Calculated properties

crystal	symmetry	functional	result
Ga3N2As	P3m1	DFT-r2SCAN	density 5.870 g/cm³; ⟨dNN⟩ 2.026 Å; a-axis lattice constant 3.433 Å; c-axis lattice parameter 8.647 Å; Ga-site bond distance averaged over the first neighbor shell 2.033 Å
WCdN2	P6_3/mmc, no. 194	DFT-r2SCAN	density 11.77 g/cm³; ⟨dNN⟩ 2.204 Å; a-axis lattice constant 2.970 Å; c-axis lattice parameter 11.98 Å; avg. NN distance at the Cd site (6 neighbors) 2.444 Å
Pt2BaB2C	I4/mmm, no. 139	DFT-r2SCAN	density 10.91 g/cm³; ⟨dNN⟩ 1.987 Å; a-axis lattice constant 4.032 Å; c-axis lattice parameter 10.51 Å; avg. NN distance at the Ba site (4 neighbors) 2.851 Å
TiCaLa2O6	R-3, no. 148	DFT-HSE06	density 5.639 g/cm³; ⟨dNN⟩ 2.075 Å; a-axis lattice constant 5.851 Å; c-axis lattice parameter 13.76 Å; avg. NN distance at the Ca site (6 neighbors) 2.290 Å